Simulation summary

Formula  Space group  Method  Density of electronic states at ε_F [per eV per atom]
orthorhombic Ba2AgGe3  Fddd  r²SCAN  0.060
orthorhombic Hf4CoN2  Cmcm  r²SCAN  0.37
tetragonal YZrPb  P4/nmm  r²SCAN  0.60
hexagonal SrLaPt8B2  P6/mmm  r²SCAN  0.28
orthorhombic La4Pt3Ga  Pmm2  r²SCAN  0.74
hexagonal BaLaS2  P6_3/mmc  r2SCAN+rVV10  0.47
monoclinic Ti4Ni2Pd3  C2/m  r²SCAN  0.89
Cs2BeI5  Cm  r2SCAN+rVV10  0.071
Sc2Pd4GaSi  Amm2  r²SCAN  0.32
cubic NiRhCuAl  F-43m  r²SCAN  0.34
tetragonal ZrTiIn2  P4/mmm  r²SCAN  0.51
orthorhombic ZrTa3  Cmmm  r²SCAN  1.39